First-principles data

[harmonic transition-state theory on rev-vdW-DF2] elementary step MoO(CH3)Cl2* + H* → MoOCl2* + CH4* on Mo(110) (remark: this method missed its lab check on barriers; a bond is so stretched that an adsorbate may be little more than its pieces; a lower path, on which other bonds change too, may exist; the barrier may be far too high, as the path may not begin at the reactant's lowest pose; further bonds break past the saddle): log10(kf/s⁻¹) at 200 °C, per site at unit coverages = -3.8, log10(kf/s⁻¹) at 300 °C, per site at unit coverages = -0.9, log10(kf/s⁻¹) at 400 °C, per site at unit coverages = 1.2
[harmonic transition-state theory on r2SCAN+rVV10//rev-vdW-DF2] the reaction CH3CHCH* → CH2CHCH* + H* on Al-terminated RuAl(100) (remark: the same calculation in rev-vdW-DF2 missed its lab check on barriers): log10(kf/s⁻¹) at 200 °C = -1.6, log10(kf/s⁻¹) at 300 °C = 0.6, log10(kf/s⁻¹) at 400 °C = 2.2, common logarithm of the rate constant of the back reaction in s⁻¹ per site, at 300 °C and unit coverages = 4.0
[harmonic transition-state theory on rev-vdW-DF2] the reaction CH3CHC(O)CHCHCHC* + O* → CH3CHC(O)CCHCHC* + OH* on Ir(111) (remark: this method missed its lab check on barriers): log10(kf/s⁻¹) at 200 °C, per site at unit coverages = 1.9, log10(kf/s⁻¹) at 300 °C, per site at unit coverages = 3.9, log10(kf/s⁻¹) at 400 °C, per site at unit coverages = 5.3, common logarithm of the rate constant of the back reaction in s⁻¹ per site, at 300 °C and unit coverages = 7.4
[harmonic transition-state theory on rev-vdW-DF2] surface reaction COOH(a) → CO(a) + OH(a) over Ni-terminated Ni2Si(100) (δ phase, axes b < a < c) (remark: this method missed its lab check on barriers): log10(kf/s⁻¹) at 200 °C = 11.7, log10(kf/s⁻¹) at 300 °C = 12.1, log10(kf/s⁻¹) at 400 °C = 12.4, common logarithm of the rate constant of the back reaction in s⁻¹ per site, at 300 °C and unit coverages = 2.3
[harmonic transition-state theory on r2SCAN+rVV10//rev-vdW-DF2] dissociation of adsorbed cyclo[C(C(CH)(CH3))CHCHC(CH3)CHCH] into cyclo[C(C(C)(CH3))CHCHC(CH3)CHCH]* and H* on Ru(0001) (remark: the same calculation in rev-vdW-DF2 missed its lab check on barriers): log10(kf/s⁻¹) at 200 °C = 10.3, log10(kf/s⁻¹) at 300 °C = 10.9, log10(kf/s⁻¹) at 400 °C = 11.2, common logarithm of the rate constant of the back reaction in s⁻¹ per site, at 300 °C and unit coverages = 7.7
[harmonic transition-state theory on rev-vdW-DF2] SiClI2* → SiClI* + I* on the Si-terminated C54-TiSi2(111) surface (remark: this method missed its lab check on barriers): log10(kf/s⁻¹) at 200 °C = 11.3, log10(kf/s⁻¹) at 300 °C = 11.5, log10(kf/s⁻¹) at 400 °C = 11.7, common logarithm of the rate constant of the back reaction in s⁻¹ per site, at 300 °C and unit coverages = 9.7
[harmonic transition-state theory on rev-vdW-DF2] the reaction tmeda* → CH3N(CH3)CH2CHN(CH3)CH3* + H* on Al/Co-terminated CoAl(110), tmeda: tetramethylethylenediamine (remark: this method missed its lab check on barriers; the barrier may be too low, as DFT didn't follow the whole path): log10(kf/s⁻¹) at 200 °C = 8.5, log10(kf/s⁻¹) at 300 °C = 9.4, log10(kf/s⁻¹) at 400 °C = 10.0, common logarithm of the rate constant of the back reaction in s⁻¹ per site, at 300 °C and unit coverages = 3.2, log10 γ at 300 °C, γ = reaction probability per gas-surface collision = 0.0
[harmonic transition-state theory on rev-vdW-DF2] Langmuir-Hinshelwood step hfac* + CH3OH* → Hhfac* + CH3O* on Rh(211), Hhfac: hexafluoroacetylacetone (enol), hfac: hexafluoroacetylacetonate (remark: this method missed its lab check on barriers): log10(kf/s⁻¹) at 200 °C, per site at unit coverages = 9.4, log10(kf/s⁻¹) at 300 °C, per site at unit coverages = 9.9, log10(kf/s⁻¹) at 400 °C, per site at unit coverages = 10.2, common logarithm of the rate constant of the back reaction in s⁻¹ per site, at 300 °C and unit coverages = 7.6
[harmonic transition-state theory on r2SCAN+rVV10//rev-vdW-DF2] the reaction SiH2N(C(CH3)(NCH3))(CH3)* → SiHN(C(CH3)(NCH3))(CH3)* + H* on Cu(111) (remark: the same calculation in rev-vdW-DF2 missed its lab check on barriers): log10(kf/s⁻¹) at 200 °C = 8.9, log10(kf/s⁻¹) at 300 °C = 9.7, log10(kf/s⁻¹) at 400 °C = 10.2, common logarithm of the rate constant of the back reaction in s⁻¹ per site, at 300 °C and unit coverages = 10.9
[harmonic transition-state theory on r2SCAN+rVV10//rev-vdW-DF2] reaction Ni(CH3NC(CH2)NCH3)(Me-amd)* → Ni(Me-amd)* + CH3NC(CH2)NCH3* on Si-terminated NiSi2(111), Me-amd: N,N'-dimethylacetamidinate (remark: the same calculation in rev-vdW-DF2 missed its lab check on barriers): log10(kf/s⁻¹) at 200 °C = 10.7, log10(kf/s⁻¹) at 300 °C = 11.0, log10(kf/s⁻¹) at 400 °C = 11.2, common logarithm of the rate constant of the back reaction in s⁻¹ per site, at 300 °C and unit coverages = 2.6
[harmonic transition-state theory on RPBE//rev-vdW-DF2] AlH(CH3)2I(ads) + TiI3(ads) → Ti(CH3)I3(ads) + AlH(CH3)I(ads) on Al-terminated γ-TiAl(110) (remark: an adsorbate has partly split; may include the slab's own magnetism; only an estimate, as no saddle converged): log10(kf/s⁻¹) at 200 °C, per site at unit coverages = 9.1, log10(kf/s⁻¹) at 300 °C, per site at unit coverages = 9.7, log10(kf/s⁻¹) at 400 °C, per site at unit coverages = 10.1
[harmonic transition-state theory on optB88-vdW//rev-vdW-DF2] Mo(PF3)2* → Mo(PF3)* + PF3* on Si-terminated tetragonal MoSi2(112) (remark: the same calculation in rev-vdW-DF2 missed its lab check on barriers): log10(kf/s⁻¹) at 200 °C = -0.8, log10(kf/s⁻¹) at 300 °C = 1.7, log10(kf/s⁻¹) at 400 °C = 3.5, common logarithm of the rate constant of the back reaction in s⁻¹ per site, at 300 °C and unit coverages = 13.1